tetragonal Tl2Se (space group I422, no. 97) was studied in r2SCAN+rVV10, where its magnetic moment equals 0.00 μB per atom.
Within r2SCAN+D4, monoclinic PHCl8 (space group Cm, no. 8) is found to have a magnetic moment of 0.00 μB per atom.
Within DFT (r2SCAN), hexagonal Pa3Pt2CuP3 (space group P-6m2, no. 187) is found to have a magnetic moment of 0.11 μB per atom.
Within r2SCAN+U, monoclinic FeVF4 (space group P2_1/c, no. 14) is found to have a magnetic moment of 0.00 μB per atom.
monoclinic SeS (space group C2, no. 5) was studied in r2SCAN+rVV10, where its magnetic moment equals 0.00 μB per atom.
rhombohedral CaBe2(BO3)2 (space group R-3, no. 148) was studied in r2SCAN+rVV10, where its magnetic moment equals 0.00 μB per atom.
Within DFT (r2SCAN), tetragonal Sr3CrRh2O9 (space group P4/mmm, no. 123) (remark: the magnetic order is undecided) is found to have a magnetic moment of 0.03 μB per atom.
cubic TlBa2BiO6 (space group Fm-3m, no. 225) was studied in DFT (r2SCAN), where its magnetic moment equals 0.00 μB per atom.
Gd2MoO6 (space group Ccce) was studied in DFT (PBE), where its magnetic moment equals 0.00 μB per atom.
Within DFT (r2SCAN), tetragonal Na3Fe4O8 (space group P-4, no. 81) is found to have a magnetic moment of 0.07 μB per atom.
hexagonal La2Os2I (space group P6_3/mmc, no. 194) was studied in DFT (PBE), where its magnetic moment equals 0.00 μB per atom.
Within DFT (PBE), AlB2-type ScB2 (space group P6/mmm, no. 191) is found to have a magnetic moment of 0.00 μB per atom.
orthorhombic Zn2NI (space group Pnma, no. 62) was studied in r2SCAN+rVV10, where its magnetic moment equals 0.00 μB per atom.
Within r2SCAN+rVV10, tetragonal RbTiF5 (space group I4/mmm, no. 139) is found to have a magnetic moment of 0.00 μB per atom.
dolomite-type BaTi(BO3)2 (space group R-3, no. 148) was studied in DFT (r2SCAN), where its magnetic moment equals 0.00 μB per atom.
monoclinic FeVF8 (space group C2/m, no. 12) was studied in r2SCAN+U, where its magnetic moment equals 0.00 μB per atom.